Simulation summary

## antifluorite Li$_{2}$Te, +2.4% strain applied along the [111] axis
LDA (VWN) results
hole mass (harmonic mean over directions): 0.456 m_e

## indium aluminum nitride (InAl$_{2}$N$_{3}$) in I-4m2, biaxially strained by -4.5% in the (001) plane
LDA results
remark: doubtful
hole mass (harmonic mean over directions): 0.921 m_e

## BAlP$_{2}$ in R3m
LDA results
hole mass (harmonic mean over directions): 0.349 m_e

## ordered Sc$_{0.5}$In$_{0.5}$N in R-3m
r²SCAN results
hole mass (harmonic mean over directions): 0.425 m_e

## Li$_{4}$HCl$_{3}$ in Pm-3m
r2SCAN+rVV10 results
hole mass (harmonic mean over directions): 1.614 m_e

## zinc-blende BP in F-43m, +1.2% biaxial strain in the (001) plane
PBEsol results
hole mass (harmonic mean over directions): 0.269 m_e
energy relative to the unstrained cell: 3.610 meV/atom
mean in-plane stress, positive in tension: 4.488 GPa

## B$_{2}$NP in P-4m2, biaxially strained by -0.5% in the (001) plane
GFN1-xTB (tight binding) results
hole mass (harmonic mean over directions): 0.438 m_e
energy relative to the unstrained cell: 0.691 meV/atom
mean in-plane stress, positive in tension: -2.551 GPa

## scheelite-type ZrSiO$_{4}$
PBEsol results
hole mass (harmonic mean over directions): 1.467 m_e
shear modulus (Hill average): 110.0 GPa
Young's modulus (Hill average): 286.8 GPa
elastic constant C11: 436.9 GPa
elastic constant C12: 193.2 GPa
observed: ZrSiO4 (phase not stated): shear modulus 109 GPa (isotropic average); ZrSiO4 (zircon, I41/amd): Young's modulus 195 GPa (298 K)

## CdAlGaS4 in I-4
PBEsol results
hole mass (harmonic mean over directions): 0.496 m_e
shear modulus (Hill average): 22.78 GPa
Young's modulus (Hill average): 57.77 GPa
elastic constant C11: 61.61 GPa
elastic constant C12: 27.65 GPa
elastic constant C13: 34.59 GPa

## TiNiSi in F-43m, +1.2% uniaxial strain along [001]
PBEsol results
hole mass (harmonic mean over directions): 1.113 m_e
energy relative to the unstrained cell: 1.303 meV/atom
uniaxial stress, positive in tension: 2.627 GPa

## α-LiAlO2 in R-3m, -0.8% biaxial strain in the (11-20) plane
r²SCAN results
remark: doubtful
hole mass (harmonic mean over directions): 1.654 m_e

## scandium indium aluminum nitride (ScInAlN$_{3}$) in P3m1
PBEsol results
hole mass (harmonic mean over directions): 0.679 m_e
shear modulus (Hill average): 128.8 GPa
Young's modulus (Hill average): 321.6 GPa
elastic constant C11: 407.6 GPa
elastic constant C12: 132.2 GPa

## B2AsSb in R3m, +1.5% uniaxial strain along [0001]
mBJ results
hole mass (harmonic mean over directions): 0.248 m_e

## B1 MgO, -0.8% strain applied along the [001] axis
LAK results
hole mass (harmonic mean over directions): 0.916 m_e
energy relative to the unstrained cell: 0.585 meV/atom
uniaxial stress, positive in tension: -2.267 GPa

## Ca$_{2}$PI in R-3m, biaxially strained by -1.6% in the (11-20) plane
PBEsol results
hole mass (harmonic mean over directions): 0.633 m_e
energy relative to the unstrained cell: 3.739 meV/atom
mean in-plane stress, positive in tension: -1.284 GPa

## wurtzite BeSe
PBEsol results
hole mass (harmonic mean over directions): 0.437 m_e
shear modulus (Hill average): 53.03 GPa
Young's modulus (Hill average): 130.4 GPa
elastic constant C11: 156.9 GPa
elastic constant C12: 48.80 GPa